| Crystal | Space group | System | Theory | Remark | Result |
|---|---|---|---|---|---|
| Si2H6(ads) → SiH3SiH2(ads) + H(ads) on Ru(0001) at a Cl precoverage of 5.9 nm⁻² | - | 1.02 nm² cell | rev-vdW-DF2 | this method missed its lab check on clean surfaces' barriers; an adsorbate has partly split; it may split as it lands | barrier height from the adsorbed reactant to the transition state 0.03 eV |
| (001)-oriented anatase TiO2 after surface hydroxylation (4.7 × 10¹⁴ terminal OH groups/cm²) | - | O atom (in Br2HOTi; bonded to H and Ti, and to Ti of the surface) of the adsorbed product of the step O-TiBr3* + H2O → O-TiBr2(OH)* + HBr (earlier: TiBr4 binds at O-H and loses Br as HBr), coverage 0.78 per nm² | r2SCAN ΔSCF on r2SCAN+rVV10 geometries | its lab check passed, but had no case like this; the real surface's full reconstruction is left out; the product may have lower forms | binding energy E_b of the oxygen 1s level with respect to the vacuum level of the surface without adsorbates (calibrated to one measured line) 537.29 eV; XPS chemical shift of O 1s from the substrate component 1.64 eV; O 1s initial-state shift vs. the substrate line 0.35 eV; O 1s final-state shift vs. the substrate line 1.29 eV |
| m-phase Hf0.5Zr0.5O2 (P21/c) containing barium at 3.12% and tantalum at 6.25% of all cations | - | stress-free, one quasi-random Zr15Hf14Ta2BaO64 cell | r2SCAN+rVV10 | - | Q_Bader(Ta), mean 3.04 e; Q_Bader(Hf), mean 2.72 e; Q_Bader(Zr), mean 2.68 e; Q_Bader(Ba), mean 1.54 e; Q_Bader(O), mean -1.34 e |
| RhSi | Pnma | Ta atom occupying a Si lattice site | PBEsol on r2SCAN geometries | not checked against measurements | Ta impurity formation energy, referenced to bulk Ta and bulk Si 2.45 eV |
| wurtzite ZnO with Ce on 2.08% of the cation sites and compensating vacancies on 2.08% of the cation sites | - | stress-free, one quasi-random Zn46CeO48 cell | r2SCAN+rVV10 | - | cell volume divided by the number of cation sites 23.43 Å^3; lattice constant ratio (c/a) 1.622; mean wurtzite u value 0.3761 |
| TiN(111)/a-HfO2/TiN(111) (+5.2 O/nm²) | - | model's only O atom bonded to two Hf in the amorphous HfO2 in a stack | PBEsol on r2SCAN geometries | atoms' shifts narrowly missed their lab check; one small model of the interface; the stack has a lower, rebuilt form; the shift's zero is unsure by a few tenths of an eV | initial-state O 1s binding-energy shift (relative to the mean line 3 to 5.5 Å from the metal in the amorphous HfO2) -0.65 eV |
| AlN | - | Se atom occupying a N lattice site, charge 0, spin 1/2, about Cs symmetry, nucleus: N with 4 Al at 1.85 to 1.90 Å, 3.25 Å from the atom with the most spin | r2SCAN on HSE06 geometries | - | ¹⁴N quadrupole coupling constant e²qQ/h -0.22 MHz; N↑ − N↓ in the atom's Voronoi cell 0.060 electrons |
| phosphorus interfacial diffusion at the coincidence-lattice interface of Ir(111) against O-terminated SiO2 α-quartz (0001) | - | matched at 13:4 surface cells, rotated by 13.9°, SiO2 strained by -0.4% and -0.4% | RPBE | the same calculation in r2SCAN missed its lab check; an idealized interface; metastable, as the host can rebuild around the defect | P interstitial(cy) migration barrier along [-101] 1.57 eV; P interstitial(cy) migration barrier along [1-21] 1.57 eV |
| amorphous indium zinc oxide with an atomic In:Zn ratio of 1:2 | - | O atom (neighbours Zn at 1.97 Å (which has 4 O), Zn at 2.06 Å (5 O), In at 2.17 Å (6 O), Zn at 2.41 Å (4 O); 2.59 Å from the defect) at an O vacancy with one H 2.6 Å away (charge -1; as H on metal; the missing O was bonded to 2 In and 1 Zn; the metals nearest to the vacant site are Zn at 1.7 Å, In at 1.7 Å, In at 1.9 Å, In at 3.2 Å and Zn at 3.7 Å) | LAK ΔSCF on r2SCAN geometries | not checked against measurements; a learned potential made the glass; metals trap two of the electrons, and in HSE06 such forms are almost never as stable as charge +1; without the cell's charged background, about 0.2 eV higher per unit of positive charge | ΔBE(O 1s) relative to the O mean in the defect-free film -0.69 eV |
| a Si vacancy with added 3 H near the interface of Si2N2O on Si(001) | - | 3.5 Å into the Si from interface 1 | HISS | one site in one model; includes a wider rearrangement of the stack; an unsure charge correction; a broken-symmetry spin state; the same calculation in HSE06 missed its lab check | trap energy E_T − E_V for the +1/0 transition, referenced to the Si valence band 1.23 eV |
| NF3 adsorbed on W(110), with half a layer of O in threefold hollows (2×1) | - | coverage 0.88 per nm², intact | r2SCAN+rVV10 | at best metastable, as a reacted form is lower in r2SCAN+rVV10 | shortest adsorbate–surface N–W distance 2.83 Å; largest F-N bond length change upon adsorption -0.010 Å |
| amorphous GeSe network | - | reaction Ge-Se + HCl → Ge-Cl + H-Se of one molecule with one Ge-Se bond, at one 2.4 Å bond picked as typical, with the attacked Ge bonded to 2 Se and 2 Ge, and the leaving Se to 2 Ge at an angle of 96° to the bond, in the product | r2SCAN+rVV10 | a learned potential made the glass; the attacked bond doesn't fully break | Ge–Se distance (attacked atom to leaving atom) 2.73 Å; r(Ge_attacked–Cl_molecule) 2.41 Å; Cl–H distance (Cl from the molecule, H the transferred atom) 4.35 Å; Se···H distance (leaving atom to transferred atom) 1.48 Å |
| amorphous gallium zinc oxide with an atomic Ga:Zn ratio of 1:2 | - | Zn atom (bonded to 4 O; 3.09 Å from the defect) at interstitial H (charge +1; as a hydroxyl; nearest metals Zn at 2.5 Å, Zn at 2.5 Å, Zn at 2.5 Å, Zn at 2.8 Å and Zn at 2.8 Å) | HSE06 on r2SCAN geometries | such values missed their lab check; a learned potential made the glass; the sign means little, as η is near 1 | C_Q(⁶⁷Zn) 28.9 MHz |
| amorphous indium gallium oxide with an atomic In:Ga ratio of 1:1 | - | O atom (bonded to 1 In and 2 Ga; 3.96 Å from the defect) at an O vacancy holding two H (charge 0; as two H on metals; the missing O was bonded to 2 In and 1 Ga; nearest metals Ga at 1.7 Å, In at 2.2 Å, In at 2.2 Å, In at 3.6 Å and Ga at 3.7 Å) | r2SCAN | such values missed their lab check; a learned potential made the glass | ¹⁷O quadrupolar coupling constant C_Q 5.06 MHz; EFG tensor asymmetry 0.31 |
| amorphous oxide with a metal composition of In:Ga:Zn = 1:4:1 | - | O atom (of a hydroxyl; neighbours Ga at 1.91 Å (which has 4 O), Ga at 1.98 Å (4 O); H at 0.988 Å; 0.99 Å from the defect) at interstitial H (charge -1; as a hydroxyl; nearest metals Ga at 2.5 Å, Ga at 2.5 Å, Ga at 2.7 Å, Ga at 2.9 Å and Zn at 2.9 Å) | r2SCAN ΔSCF | a learned potential made the glass; metals trap two of the electrons, and in HSE06 such forms are almost never as stable as charge +1; includes a lasting rearrangement of the glass; without the cell's charged background, about 0.2 eV higher per unit of positive charge | ΔBE(O 1s) relative to the O mean in the defect-free film 1.12 eV |
| α-cristobalite SiO2(101) with 4.9 single silanols per nm² | - | C atom (in C2H7Cl2HfN2; bonded to 3 H and N; one of 2 alike) of the adsorbed product of the step O-HfCl3* + Me2NNH2 → O-HfCl2(NHNMe2)* + HCl (earlier: HfCl4 binds at O-H and loses Cl as HCl), coverage 0.61 per nm² | r2SCAN ΔSCF on r2SCAN+rVV10 geometries | not checked against measurements; the product may have lower forms | core-level C 1s binding-energy shift (relative to C bonded to 3 H and N in gaseous Me2NNH2, a mean over 2 such atoms) -0.47 eV; initial-state part of the C 1s shift (relative to C bonded to 3 H and N in gaseous Me2NNH2, a mean over 2 such atoms) 0.51 eV; final-state (screening) part of the C 1s shift (relative to C bonded to 3 H and N in gaseous Me2NNH2, a mean over 2 such atoms) -0.98 eV |
| La2O3(0001) (hexagonal, hydroxylated, 10.0 OH/nm²) | - | surface O atom (bonded to 2 H and 2 La; donating 2 H bonds to O; 0.3 Å above the adsorbate-free surface's top heavy atom) beside intact adsorbed hexafluoroacetylacetone (enol), coverage 0.83 per nm² | PBEsol ΔSCF on r2SCAN+rVV10 geometries | its lab check passed, but had no case like this; one of several forms of this termination; the surface is metastable, as it has a lower form; a bond of the surface opens; a little less sure, as it converged slowly | binding energy E_b of the oxygen 1s level with respect to the vacuum level of the surface without adsorbates (calibrated to one measured line) 536.42 eV |
| baddeleyite (ZrO2) | - | pair made of a F atom occupying an O lattice site and a Hf atom occupying a Zr lattice site, charge 0, spin 1/2, on the O site with 3 Zr at a mean 2.09 Å, about C1 symmetry, nucleus: Zr with 7 O at 2.09 to 2.28 Å, 3.37 Å from the atom with the most spin | PBEsol on HSE06 geometries | hardly checked against measurements for such a metal; much of the isotropic part may be the PAW potential's error; the isotropic part is numerically unsure by about 3 MHz; the orbital term is left out, and may be large; the isotropic part lacks core polarization | ⁹¹Zr isotropic hyperfine coupling constant 14.8 MHz |
| aqueous cleavage of the Zn-O bond of Zn(OH)(H2O)2-OSn(OH)3 (a cluster model of an oxide of In, Ga, Zn or Sn, such as IGZO or ITO) by H2O2 (keeping its O-O bond) | - | 3 further explicit waters, etchant at 1 mol/L, a path on which the metal first binds the new group | r2SCAN-D4/SMD//B3LYP-D4 | this method missed its lab check; the metal has fewer neighbors than in many solids, so may react far more easily than its film; the metal may hold too few waters; ωB97M-V's barriers on metals are below measured ones; forms with a further bridge, which can be much lower, were left out | Gibbs free energy of activation ΔG‡ at 25 °C for the greatest climb from the reactants or any previously reached minimum 36.3 kJ mol⁻¹; log10 of the Eyring rate constant per bond (s⁻¹) at 25 °C and 1 M etchant 6.4 |
| amorphous oxide with a metal composition of In:Ga:Zn = 2:1:3 | - | Zn atom (bonded to 4 O at 1.94 to 2.08 Å), defect-free, quenched sample 3 | r2SCAN with semicore states | such values missed their lab check; a learned potential made the glass | C_Q(⁶⁷Zn) 19.9 MHz |
| GaSb | - | gallium–antimony divacancy, in its lowest form at each charge | HSE06 | a charge isn't stable at this strain; not checked against measurements | strain-induced change in formation energy of the defect in charge state -2 with the Fermi level at the valence band maximum, most favourable orientation, (001) biaxial strain of +2% -154 meV |
| H-Ge(111) surface with each top Ge atom singly terminated | - | etch step (*Ge)Ge(OH)3 + H2O(g) → *GeH + Ge(OH)4(g) (H2O breaking the last Ge-Ge back bond; once the site has reacted with 2 H2O), 1.25 nm² cell | HSE06-D3(BJ)//r2SCAN+rVV10 with a ωB97M-V cluster correction | r2SCAN+rVV10 missed its lab check on barriers; may include the relief of strain in an etched pit | activation energy of the reverse reaction starting from the adsorbed products 1.76 eV |
| PdSi | Pnma | free-standing [001] NW (diameter 0.43 nm), 6 atoms per repeat, as Pd3Si3 | r2SCAN | partly reconstructed from the ideal cut | smearing-broadened DOS(E_F) for an in-gap Fermi level 0.000 states/(eV atom) |
| Mo3Al | Pm-3n | Cr atom occupying a Mo lattice site | PBEsol on r2SCAN geometries | not checked against measurements | Cr impurity formation energy, referenced to bulk Cr and bulk Mo 0.47 eV |
| gaseous Zn(OAc)2 | - | name: bis(acetato)zinc | binary-encounter-Bethe (BEB) theory on Hartree-Fock orbitals with an ωB97M-V threshold | not checked against measurements | total electron-impact ionization cross section Q_ion(12 eV) 0.158 Å²; total electron-impact ionization cross section Q_ion(15 eV) 0.922 Å²; total electron-impact ionization cross section Q_ion(20 eV) 3.51 Å² |
| Ru/Au(111) (single adatom, B step, triangular microfacet) | - | - | transition-state theory on PBEsol with r2SCAN+rVV10's prefactor | the same calculation in r2SCAN+rVV10 missed its lab check on barriers; the adatom is metastable, as it's lower once it enters or rearranges the surface | jump rate per path over the step edge to the lower terrace at 25 °C 330 s⁻¹; jump rate per path over the step edge to the lower terrace at 100 °C 31000 s⁻¹; jump rate per path over the step edge to the lower terrace at 250 °C 5.5e+06 s⁻¹; jump rate per path over the step edge to the lower terrace at 400 °C 9.8e+07 s⁻¹ |
| amorphous indium gallium oxide with an atomic In:Ga ratio of 2:1 | - | In atom (bonded to 6 O; to 5 O without the defect; 2.65 Å from the defect) at interstitial H (charge +1; as a hydroxyl; nearest metals In at 2.5 Å, In at 2.6 Å, In at 2.8 Å, Ga at 2.9 Å and In at 3.0 Å) | LAK on r2SCAN geometries | such values missed their lab check, which had only other elements; a learned potential made the glass; includes a lasting rearrangement of the glass | ¹¹⁵In C_Q -209 MHz |
| thermal NiCl2–SiCl4–H2 ALD of NiSi onto a NiSi(010) slab terminated by both Ni and Si (axes b < a < c) | - | doses: 10 Pa for 2 s then 100 Pa for 10 s then 100 Pa for 10 s, with 5 s purges | a mean-field microkinetic model on optB88-vdW//rev-vdW-DF2 (worse than guessing on published processes) | this model missed its lab check; growth may be false or begin too cold, as the functionals may put it too far downhill; growth from the precursor alone may be false; saturation is unsure, as dense layers rebuild the surface; self-limited growth, off the film's composition, with solid NiCl2 favoured | net areal density of Ni atoms added per cycle at 100 °C 1.7 atoms/nm²; net areal density of Si atoms added per cycle at 100 °C 0.00 atoms/nm² |
| rs-AlN with 16.7 cation% B and 16.7 cation% Lu | - | stress-free, one quasi-random Al32B8Lu8N48 cell | r2SCAN+rVV10 | this method missed its lab check | E − E_wz 321.4 meV per formula unit |
| C | Fd-3m | migration of the S_C–V_C pair, path: the lowest for long-range travel, charge 0 | r2SCAN | this method missed its lab check | ΔV_m (> 0 if the migration barrier rises under compression) 5.2 Å^3; lowest slope of migration energy vs. tensile biaxial strain in the (001) plane among hop orientations -420 meV/%; biaxial strain sensitivity of the activation energy for migration, (001) plane, tension positive, signed maximum over orientations 62 meV/%; (∂E_m/∂ε)_min over orientations, uniaxial stress along [110], tension positive -286 meV/%; largest (most positive) strain coefficient of the migration energy among orientations, under uniaxial tension along [110] 271 meV/% |
| gas-phase dissociation RuH(hfac)(CO)2 → RuH(hfac)(CO) + CO | - | hfac: hexafluoroacetylacetonato | B2GP-PLYP-D3(BJ)//ωB97X-D3(BJ) | not checked against measurements | bond dissociation energy at 0 K 2.60 eV |
| TaN | P-6m2 | vacancy-mediated migration of Y, on Ta's site, paired with a vacancy of Ta | r2SCAN | not checked against measurements | solute–vacancy binding energy (positive = attractive) 0.95 eV |